YPdP (P63/mmc), keeping the LaPdP lattice by r²SCAN (remark: without LO-TO splitting) → highest Γ-point phonon frequency 237 1/cm
TaAlPt4 (F-43m) by GGA-PBEsol (remark: without LO-TO splitting) → highest Γ-point phonon frequency 308 1/cm
BaMgAu2Al2 (P-3m1) by AM05 (remark: without LO-TO splitting) → highest Γ-point phonon frequency 306 1/cm
AsS2 (C2/m) by HSE06+D3(BJ) (remark: without LO-TO splitting) → highest Γ-point phonon frequency 516 1/cm
MgZrSb (P4/nmm) by HSE (remark: without LO-TO splitting) → highest Γ-point phonon frequency 259 1/cm
CsYTe2 (R3m) by GGA-PBEsol (remark: without LO-TO splitting) → highest Γ-point phonon frequency 179 1/cm
Ru3RhSn8 (P422), (100) plane strained biaxially by +2%, remaining dimensions unchanged by MACE-MPA-0 (machine-learned potential) (remark: without LO-TO splitting) → highest Γ-point phonon frequency 155 1/cm
Sc6CuAuIn4 (I4/mmm), biaxially strained by -1.5% in the (001) plane by GGA-PBEsol (remark: without LO-TO splitting) → highest Γ-point phonon frequency 254 1/cm